| Crystal | Space group | Functional | Remark | Result |
|---|---|---|---|---|
| monoclinic Ca(NH₃)₂Br₂ | C2/m | r2SCAN+rVV10 | - | mean electron effective mass 0.42 m_e |
| KTl2InF6 | I4/m | r2SCAN | - | mean Bader charge (K) 0.89 e; mean Bader charge (Tl) 0.88 e; mean Bader charge (In) 2.17 e; mean Bader charge (F) -0.80 e |
| triclinic C₁₁H₁₀N₄O₃ | P-1 | r2SCAN+rVV10 | - | bulk over shear modulus 2.40; longitudinal sound speed 4.23 km/s; transverse sound speed 2.19 km/s; mean sound speed 2.45 km/s; Debye temperature 348 K; minimum lattice thermal conductivity 1.1 W/(m K) |
| monoclinic NaTl₂UCl₆ | C2/m | r2SCAN+U | - | mean Bader charge (Na) 0.89 e; mean Bader charge (Tl) 0.78 e; mean Bader charge (U) 2.13 e; mean Bader charge (Cl) -0.76 e |
| hexagonal Zr₅Al₄ | P6₃/mcm | r2SCAN | - | unscreened plasma energy of free electrons 2.80 eV; least unscreened plasma energy over polarisations 2.18 eV; lowest plasmon 16.15 eV; plasmonic quality −ε1/ε2 at 633 nm 0.04; sunlight absorbed by an opaque piece 44 %; daylight through a 10 nm film 26 % |
| Sc4RuRh3 | I4/mmm | r2SCAN | - | absorption of a small sphere in water (400 to 700 nm) 21 μm²/μm³; absorption of a small sphere in water (700 to 1350 nm) 5.2 μm²/μm³ |
| orthorhombic Sr₃YS₄ | Cmmm | r2SCAN+rVV10 | - | wavelength (dip in reflectance) 690 nm; reflectance (dip in reflectance) 2 % |
| monoclinic Tl₂TbBiSe₄ | P2/m | HSE06 | 4f levels left out | computed band gap 0.9 eV |